Crystal  Symmetry  System  Theory  Remark  Result  measured
SiIBr₂  No. 12  at the lattice parameters of GeIBr₂  HSE06+D3  -  calculated min. direct gap 4.682 eV; directional harmonic mean hole mass ⟨1/m_h*⟩⁻¹ 1.758 m_e  -
HfPt₃S₄Se₄  No. 156  external pressure of 1 GPa  rMS-RPBEl  doubtful: the gap is so narrow that the bands may be crossed or inverted  calculated min. direct gap 0.807 eV  -
YSc₂Al₂N₅  No. 12  -1% (001) biaxial strain  SCAN  -  calculated min. direct gap 1.592 eV  -
HgCl₂  No. 62  +4.5% (100) biaxial strain  RS-DDH  -  calculated min. direct gap 5.708 eV  unstrained HgCl2 (Pnma): band gap 4.4 eV